Simulation summary

Formula  Case  Theory  Remark  Common logarithm of the rate coefficient in s⁻¹ for reaction from the adsorbed state at T = 100 °C  Common logarithm of the rate coefficient in s⁻¹ for reaction from the adsorbed state at T = 200 °C  Common logarithm of the rate coefficient in s⁻¹ for reaction from the adsorbed state at T = 300 °C  Common logarithm of the rate coefficient in s⁻¹ for reaction from the adsorbed state at T = 400 °C
SiO2(101) (α-cristobalite, 4.9 single silanols/nm²)  reaction O-Si(SiCl3)Cl2* + H2O + NH3 → O-Si(SiCl3)Cl(OH)* + NH3·HCl (co-reactant's ligand exchange; following O-H* + Si2Cl6 → O-Si(SiCl3)Cl2* + HCl; the grafted Si is bonded to one O of the surface; SiCl3 = trichlorosilyl), slab area 1.63 nm² per cell  transition-state theory on RPBE//r2SCAN+rVV10  r2SCAN+rVV10 missed its lab check on barriers; the products lie above the transition state  7.1  8.2  8.9  9.4